formula  space group  case  method  Seebeck coefficient (1e+18 cm⁻³ doping, 900 K) [μV K⁻¹]  Seebeck coefficient (1e+19 cm⁻³ doping, 900 K) [μV K⁻¹]  Seebeck coefficient (1e+20 cm⁻³ doping, 900 K) [μV K⁻¹]
orthorhombic CaSeO4  Cmce, #64  electron carriers  HSE06 with spin–orbit coupling  -560  -363  -178